{"compound": "tetragonal Ba3SnO", "space_group": "I4/mcm", "method": "r2SCAN", "magnetic moment per atom [μB/atom]": 0.0}
{"compound": "La2Ir5B4", "space_group": "Fmmm", "method": "PBE", "magnetic moment per atom [μB/atom]": 0.0}